- C8HfMo2TaZr4 [C2/m, #12]: DFT (r2SCAN) electronic DOS in a window of about ±0.4 eV centered on the Fermi energy 0.327 states/eV per atom, formation energy referenced to the P2/m phases of Zr2TaMoC4 and Zr2HfMoC4 -1.345 meV atom⁻¹